DFT results

AuPd₂RhMg₄ in R-3m; GGA-PBEsol; computed electronic band gap: 0.00 eV
GaCo₃Fe₂ in C2/m; HSE; ΔE_f: -0.30 eV per atom
In₅N₂P₂Sb in I-4m2, (100) face, 5.9 Å thick; HISS; computed electronic band gap: 0.00 eV
In₃PtY₄ in P4/mmm, (110) face, 5.0 Å thick; r²SCAN; DOS within ~0.2 eV of E_F: 0.836 states/eV per atom
ordered Sb₂Se₀.₅Te₂.₅, neutral Sb vacancy (next to 2 Se and 4 Te) in a sheet, 20-site supercell; GGA-PBEsol; vacuum work function: 4.32 eV
Ag₂Mg₆Ba in P4/mmm; r²SCAN+SOC; DOS within ~0.4 eV of E_F: 0.457 states/eV per atom
In₅AgTe₈ in P-42m, Cl atom occupying a Te lattice site (next to 3 In), substituted fraction x = 1/16; LDA; computed ε(lowest unoccupied) − ε(highest occupied): 0.000 eV
Bi4As2S3 in P-3m1, neutral As-on-S antisite (6-fold site), 36-atom cell; r²SCAN+D3(BJ); computed largest eigenvalue gap in the neighborhood of the Fermi level: 0.690 eV; computed ε(lowest unoccupied) − ε(highest occupied): 0.000 eV
CuBSSe in Cc, (010) face, 14.4 Å thick; HSE; electron affinity: 3.60 eV
Al₄PAsSb₂ in Amm2, neutral Al on the Sb site, 48-atom cell, chemical potentials of the pure elements; HSE (remark: doubtful: it includes the strain energy of another functional's geometry); defect formation energy: 2.90 eV
Cu₂YCaGe₂ in P-3m1; r²SCAN; computed electronic band gap: 0.00 eV
GaCuLa in P31m, Pd atom occupying a Cu lattice site (next to 3 Ga and 6 La), substituted fraction x = 1/18; HSE; energy of substitution: -1.68 eV
Sn₅Se₅S in C2/m; GGA-PBEsol; computed electronic band gap: 0.00 eV
ordered Hf₀.₇₅Ti₀.₂₅O₂ in Pm, Nb atom occupying a Hf lattice site (site 3 of 3), substituted fraction x = 1/12; GGA-PBEsol (remark: doubtful: two programs disagree under PBEsol); energy of substitution: 2.74 eV
BaZrP2 in R-3m, (11-20) surface, 9.8 Å film; GGA-PBEsol; vacuum work function: 3.46 eV
InBa₂O₃Cl in P4/nmm; GGA-PBEsol; average volume per atom: 18.8 Å³/atom
InSiS₃ in P-31m; PET-MAD-S 1.6+D3(BJ) (machine-learned potential); ΔE_f: -0.82 eV per atom
InRh₂Y₂ in C2/m; AM05; DOS within ~0.4 eV of E_F: 0.649 states/eV per atom
ordered Mg₀.₂₅Cd₀.₇₅S in P-4m2; LAK; computed electronic band gap: 2.34 eV
AlZn₃Ca in I4mm, (100) face, 8.3 Å thick; r²SCAN+D3(BJ); vacuum work function: 3.86 eV
Al₄Au₃MgSr₂ in P-4m2, neutral Au on the Al site (site 2 of 3), 30-site supercell; r²SCAN; DOS within ~0.4 eV of E_F: 0.468 states/eV per atom
Pt₃NiFe₄ in I4/mmm; GGA-PBEsol; average volume per atom: 12.8 Å³/atom
Sc₄GeTe₄ in C2/m, (110) face, 15.1 Å thick; GGA-PBEsol; surface energy per unit area: 1.10 J m-2
La₂SeF₂Cl₂ in R-3m, nanosheet, layer count 1; LDA; electron effective mass m*: 0.78 m0